Computed values

Al(CH$_{3}$)$_{2}$Cl* → Al(CH$_{3}$)$_{2}$* + Cl* over Al/Ni-terminated NiAl(110) carrying 2.4 dmap/nm², 1.64 nm² cell, dmap: 1-dimethylamino-2-propoxide
functional: harmonic transition-state theory on r2SCAN+rVV10//rev-vdW-DF2
remark: the same calculation in rev-vdW-DF2 missed its lab check on clean surfaces' barriers; the layer has a lower arrangement that the search missed; any barrier to entering the layer is left out; may be too fast, as any rise to the separated fragments isn't counted
common logarithm of the reaction probability per surface collision from the gas phase at 300 °C, layer blocking not included: -1.4

Si$_{2}$H$_{6}$* → SiH$_{3}$SiH$_{2}$* + H* on tetragonal MoSi$_{2}$(112), Si-terminated, 4.0 PF$_{3}$ nm⁻² precoverage, 1.24 nm² cell
functional: harmonic transition-state theory on RPBE//rev-vdW-DF2
remark: the layer has a lower arrangement that the search missed; the surface itself rearranges; counts from the reactant's rearranged layer; the top may be too high, as its layer is in a higher form than the reactant's; the search may have missed a lower arrangement of the layer
common logarithm of the reaction probability per surface collision from the gas phase at 300 °C, layer blocking not included: -11.7

the reaction SiH3Cl* → SiH2Cl* + H* on Si-terminated Mo3Si(110) precovered with 17.0 O per nm², 1.35 nm² cell
functional: harmonic transition-state theory on RPBE//rev-vdW-DF2
remark: the layer has a lower arrangement that the search missed; the surface itself rearranges; counts from the reactant's rearranged layer; the top may be too high, as its layer is in a higher form than the reactant's; the search may have missed a lower arrangement of the layer; may include a further rebuilding of the surface; only an estimate, as no saddle converged
common logarithm of the reaction probability per surface collision from the gas phase at 300 °C, layer blocking not included: -47.3

decomposition of NH$_{3}$* into NH$_{2}$* and H* over Rh(211) with MeCp preadsorbed at 1.7 × 10¹⁴ cm⁻², 1.78 nm² cell
functional: harmonic transition-state theory on RPBE//rev-vdW-DF2
remark: the layer has a lower arrangement that the search missed; any barrier to entering the layer is left out
common logarithm of the reaction probability per surface collision from the gas phase at 300 °C, layer blocking not included: -9.5

reaction AlH3(N(CH3)3)* → AlH3* + N(CH3)3* on Al-terminated RuAl(100) precovered with 2.5 Me-amd per nm², 1.61 nm² cell, Me-amd: N,N'-dimethylacetamidinate
functional: harmonic transition-state theory on RPBE//rev-vdW-DF2
remark: any barrier to entering the layer is left out; only an estimate, as no saddle converged; may be too fast, as any rise to the separated fragments isn't counted
common logarithm of the reaction probability per surface collision from the gas phase at 300 °C, layer blocking not included: -6.6

formation of 2 NH$_{2}$* from N$_{2}$H$_{4}$* on Mo(110) at a precoverage of 2.9 (CH$_{3}$)$_{3}$CN nm⁻², 1.75 nm² cell
functional: harmonic transition-state theory on r2SCAN+rVV10//rev-vdW-DF2
remark: the same calculation in rev-vdW-DF2 missed its lab check on clean surfaces' barriers; any barrier to entering the layer is left out
common logarithm of the reaction probability per surface collision from the gas phase at 300 °C, layer blocking not included: 0.0

WOCl$_{4}$* → WOCl$_{3}$* + Cl* on tetragonal WSi$_{2}$(112), Si-terminated, 4.8 CH$_{3}$ nm⁻² precoverage, 1.24 nm² cell
functional: harmonic transition-state theory on optB88-vdW//rev-vdW-DF2
remark: the same calculation in rev-vdW-DF2 missed its lab check on clean surfaces' barriers; the surface itself rearranges; the layer rearranges into a higher form than its reference, and a lower one may exist; DFT didn't follow the whole path; may be too fast, as any rise to the separated fragments isn't counted
common logarithm of the reaction probability per surface collision from the gas phase at 300 °C, layer blocking not included: -9.6

reaction Ir(C2H4)2(Cp)* → Ir(C2H4)(Cp)* + C2H4* on Ir(211) precovered with 1.6 (Cp) per nm², 1.82 nm² cell
functional: harmonic transition-state theory on RPBE//rev-vdW-DF2
remark: may be too fast, as any rise to the separated fragments isn't counted
common logarithm of the reaction probability per surface collision from the gas phase at 300 °C, layer blocking not included: -17.9